Computed values

Within rev-vdW-DF2, Rh substituting for one Ru atom at a depth of 2.1 Å in Al/Ru-terminated RuAl(110) is found to have a Rh height above the topmost atoms of the clean surface of -2.13 Å, a shift of Rh from its lattice site of 0.02 Å, a Rh–Al nearest-neighbour distance of 2.58 Å, a Rh–Ru nearest-neighbour distance of 2.98 Å, a QTAIM charge of Rh of -1.78 e and a max. host atom displacement of 0.02 Å.
Within rev-vdW-DF2, Rh in place of one Ru atom 4.2 Å below the Ru(0001) surface is found to have a Rh height above the topmost atoms of the clean surface of -4.20 Å, a shift of Rh from its lattice site of 0.01 Å, a Rh–Ru nearest-neighbour distance of 2.66 Å, a QTAIM charge of Rh of -0.21 e and a max. host atom displacement of 0.02 Å.